Computed values

Task: estimate the r2SCAN result for KZr2Pt3As3 (P3m1).
Answer: average volume per atom 21.1 A^3/atom

Task: estimate the r2SCAN+rVV10 result for Pt3 Te7 (#147).
Answer: average volume per atom 25.5 A^3/atom